Simulation summary

Au2ZnSiS4 [I-4, #82] / WC / effective mass of electrons: 0.13 m_0
Al8P5Sb3 [Amm2, #38] / GGA-PBEsol (remark: doubtful) / effective mass of electrons: 0.33 m_0
C7H5P [Pc], +1% uniaxial strain along [010], other dimensions held / rVV10 / effective mass of electrons: 2.10 m_0
ZnSeO4 [I4_1/a, #88], fixed ZnMoO4 cell / GGA-PBEsol / effective mass of electrons: 0.25 m_0
Sr3V2O8 [R-3m], +2% biaxial strain in the (10-10) plane, other dimensions held / r2SCAN meta-GGA (remark: doubtful) / effective mass of electrons: 2.21 m_0
NbSe2Cl2, 2D sheet, uniaxial strain εyy = -1%, y in-plane and ⊥ shortest lattice vector / HSE12 / effective mass of electrons: 1.22 m_0
NaMgAsO4 [I-4, #82] / HSE06 hybrid DFT / effective mass of electrons: 0.48 m_0
Ca2AuO2Cl [R-3m, #166], biaxially strained by +1% in the (0001) plane / rSCAN / effective mass of electrons: 0.59 m_0
c-Hf3N4 / HISS / effective mass of electrons: 0.38 m_0
CH2ClI [Pna2_1, #33], biaxially strained by +1% in the (001) plane / r2SCAN meta-GGA / effective mass of electrons: 1.43 m_0
Tl4F3Br [Pmmm, #47] / GGA-PBEsol / effective mass of electrons: 0.33 m_0
Cs4CdIn2Cl12 [R-3m, #166] / HSE06 hybrid DFT / effective mass of electrons: 0.37 m_0
Cs2AuAs [Cmcm, #63] / GGA-PBEsol / effective mass of electrons: 0.38 m_0
CO2 [Pa-3] / HSEsol / effective mass of electrons: 0.71 m_0
Li2HgSiS2Se2 [Aem2, #39] / PBEsol+D3 / effective mass of electrons: 0.26 m_0
fersmite (CaNb2O6) / GGA-PBEsol (remark: doubtful) / effective mass of electrons: 5.84 m_0
rhombohedral BiAlO3 [R3c, #161], biaxially strained by +2% in the (10-10) plane / HSE06 hybrid DFT (remark: doubtful) / effective mass of electrons: 0.35 m_0
GeAt2 [P6_3mc, #186], fixed SnAt2 cell / rev-vdW-DF2 / effective mass of electrons: 0.22 m_0
Rb4CsH5 [R-3m, #166] / GGA-PBEsol (remark: doubtful) / effective mass of electrons: 0.50 m_0
KB3S5 [P1, #1] / r2SCAN-L / effective mass of electrons: 1.20 m_0
CdAs2 [I4_122, #98] / r2SCAN meta-GGA (remark: doubtful) / effective mass of electrons: 0.22 m_0 [experimental value: electron mass = 0.2 m_e]
InCl3, sheet / HSE06 hybrid DFT / effective mass of electrons: 0.73 m_0
Be2Zn3S5 [R3m, #160] / HSE06 hybrid DFT / effective mass of electrons: 0.40 m_0
ScIn3AlN5 [R3m, #160] / r2SCAN meta-GGA / effective mass of electrons: 0.16 m_0